Simulation summary

Y3Pt2Ni in P21/m, Ca substituting for Y (next to 1 Ni and 6 Pt), 1 in 12 by r²SCAN+SOC -> electronic density of states near the Fermi level (within about 0.4 eV) 0.605 states/eV per atom
Yb3Cu4Si4 in C2/m, Bi_{Si} center (6-fold site), 1 of 12 replaced by N12 -> electronic density of states near the Fermi level (within about 0.4 eV) 0.466 states/eV per atom